[DFT-PBEsol] yttrium zinc indium oxide (YZn3InO6) (space group R3m): bulk modulus B = 124 GPa
[EAM (force field)] Ti2CuAl3 (space group Cmmm) (remark: doubtful: it relaxed to a cell whose proportions differ from the given one's by over 8%): mean atomic volume = 16.3 Å³ per atom